At the r2SCAN level, Lu4Hf3O12 in P-1 shows an energy above hull of 0.0 meV/atom, a cohesive energy of 7.56 eV/atom, a density of 9.88 g/cm³ and a formation energy with spin-orbit coupling of -3.849 eV/atom.
At the r2SCAN level, α-magnesium pyrovanadate (at T = 300 K) shows a lattice thermal conductivity (a) of 6.6 W/(m K), a lattice thermal conductivity (b) of 7.4 W/(m K) and a lattice thermal conductivity (c) of 6.6 W/(m K).
According to r²SCAN+rVV10, TaOBr3 (tantalum oxytribromide) in C2/m, No. 12 (at T = 600 K) has a median free path (heat carriers) of 3.7 nm, a median speed (heat carriers) of 5.1 km/s and a median lifetime (heat carriers) of 0.93 ps.
According to r2SCAN, Y(CN2)F in P21/m, No. 11 (remark: without LO-TO splitting) has a top optical phonon of 2098 cm-1.